Simulation summary

compound, method, remark, "σ(Ea) of the defect diffusivity across samples, q = +2, T = 100–400 °C [eV]"
V_O defect in amorphous InGaZnO4 with a low density of 4.75 g/cm³, HSE06 (relaxed in HSE06) + transition-state theory with r2SCAN prefactors, a learned potential made the glass; not checked against measurements, 0.13